Calculated properties

Task: estimate the DFT (r2SCAN) result for SnSi3 [Imm2, No. 44] (uniaxial strain ∥ [001]: +0.8%).
Answer: strain energy 0.639 meV per atom and uniaxial stress σ (positive in tension) 1.096 GPa

Task: estimate the DFT (r2SCAN) result for Y6Cr2InN3 [C2/m, No. 12] (remark: not the ground state).
Answer: magnetic moment 0.62 Bohr magnetons per atom

Task: estimate the DFT-PBEsol result for CsIF6 [R-3m].
Answer: average electron effective mass 2.39 m0

Task: estimate the DFT (r2SCAN) result for CaLu2Au3 [P4/mmm].
Answer: bulk resistivity at room temperature 16.6 micro-ohm cm

Q: What does PET-OMAD-S (machine-learned potential) give for D022 TiAl3 [I4/mmm]?
A: The V/N is 15.6 Å^3/atom.

Q: What does DFT-PBEsol give for NbPtTl [F-43m, No. 216]?
A: The E_f is -0.13 eV atom⁻¹.

Q: What does HSE06+BSE give for KC [P-62m, No. 189]?
A: The electron–hole binding energy of the lowest direct excitonic state is 1.618 eV and the n(589 nm) with excitonic effects is 1.792.

Task: estimate the DFT (r2SCAN) result for BaHfBi2O8 [C2/m, No. 12] (remark: doubtful).
Answer: static k value 19.6

Q: What does hybrid DFT (HSE06) give for BaCaTe2 [P6_3/mmc, No. 194]?
A: The theoretical band-gap energy is 2.09 eV.

Q: What does PET-OMAD-S (machine-learned potential) give for Ag3BiSe4 [I-42m]?
A: The lowest optical phonon frequency at Γ (imaginary shown as negative) is 31.94 1/cm.

Q: What does DFT (r2SCAN) give for HfTaPt10 [C2/m, No. 12] (biaxially strained by -3% in the (001) plane)?
A: The lattice constant a is 7.659 angstrom, the lattice parameter b is 7.800 angstrom, the unit-cell edge length c is 6.455 angstrom, the density ρ is 20.83 g/cc, the average distance from each atom to its closest neighbor is 2.721 angstrom and the d_min(Pt–first shell) is 2.716 angstrom.

Task: estimate the DFT-PBEsol result for SnGe2C [R3m, No. 160].
Answer: second-order elastic constant C33 203.4 GPa, second-order elastic constant C44 47.21 GPa, ν (Hill average) 0.238, Vickers hardness HV from an empirical formula 8.500 GPa, longitudinal sound velocity vl (polycrystalline) 5.245 km s⁻¹ and transverse sound velocity vt of the polycrystalline aggregate 3.075 km s⁻¹